Formula, Space group, System, Theory, Remark, Highest Γ-point phonon frequency [cm^-1]
PdPtAgGa, I4/mmm, +2% biaxial strain in the (001) plane, HISS, without LO-TO splitting, 219
orthorhombic Cs2AgAs, "Cmcm, #63", biaxially strained by +4.5% in the (001) plane, r2SCAN, without LO-TO splitting, 208